When Mg₅In (space group Amm2) is calculated with PET-OMAD-S (machine-learned potential), the formation energy is 0.0 eV per atom.

We ran HSE06 on LiZnSeH (space group R-3m) and found that its calculated band gap is 3.3 eV.

We ran mBEEF on Ba₂IrPdO₆ (space group Fm3̄m) and found that its formation energy is -1.6 eV per atom.

We ran vdW-DF2 on Sc₂AsPO₆ (space group R3m) and found that its calculated smallest direct gap is 3.428 eV.

When La₅Nb₂O₁₂ (space group C2/m) (+2.25% axial strain in the [100] direction) is calculated with PBEsol+DMFT, the largest lasting moment of a d shell in the paramagnet is 0.190 μB, the largest instantaneous moment of a d shell is 1.414 μB and the mass enhancement of the quasiparticles is 1.291.

When Co₄Rh₅Zn (space group P4/mmm) is calculated with BEEF-vdW, the density of states within about 0.2 eV of the Fermi level is 1.399 states/eV per atom, the spin polarisation near the Fermi level is -8.22 % and the largest spin moment on one atom is 1.752 μB.

We ran PBEsol on IrPdSi (space group P4/nmm) and found that its volume is 14 Å³ per atom.

We ran PBEsol on Cs₂PbF₂Cl₄ (space group I4/mmm) and found that its volume is 29 Å³ per atom.

We ran r²SCAN on Cd₂SnSe₃S (space group Cm) (Cm site ordering, fraction of unlike pairs = 50%) and found that its hole mass (harmonic mean over directions) is 0.647 m_e and its energy relative to the P1 order is 57.15 meV/atom.

When InAl2 (space group P-3m1) (-2% biaxial strain in the (0001) plane) is calculated with WC, the lowest optical phonon at the zone centre (negative if imaginary) is 41.30 cm⁻¹.

We ran HSE06 on MgBeZn₄S₆ (space group Cm) and found that its calculated smallest direct gap is 3.865 eV and its hole mass (harmonic mean over directions) is 0.570 m_e.

When ZnAs₂F₁₂ (space group P1̄) is calculated with r²SCAN+D3(BJ), the volume is 12 Å³ per atom.

We ran r²SCAN on MoO3-II (space group P21/m) and found that its onset of strong absorption (10 per μm) is 3.387 eV, its reflectance at 589 nm is 20.51 %, its refractive index at 589 nm is 2.655, its extinction coefficient at 589 nm is 0.000, its refractive index at 193 nm is 1.595 and its extinction coefficient at 193 nm is 1.302. When MoO3 (Pnma) is measured, the refractive index is 2.3.

We ran r²SCAN on ZrTiSi₂ (space group Pmm2) (6 GPa) and found that its density of states within about 0.4 eV of the Fermi level is 0.503 states/eV per atom.

We ran HSE06 on SrLuF₅ (space group Immm) and found that its calculated smallest direct gap is 8.270 eV.

We ran LDA on ZrMo₃Se₂Te₆ (space group P3m1) and found that its density of states within about 0.4 eV of the Fermi level is 0.298 states/eV per atom.